BeCdSe2 [I-42d], (110) surface, 4.0 Å film
functional: r2SCAN meta-GGA
electron affinity χ: 3.35 eV

RbCu2Br3 [Cmcm], S substituting for Br (4-fold site), 1 in 12
functional: r2SCAN meta-GGA
total spin magnetic moment of the cell: 1 Bohr magnetons
maximum site-projected spin moment: 0.148 Bohr magnetons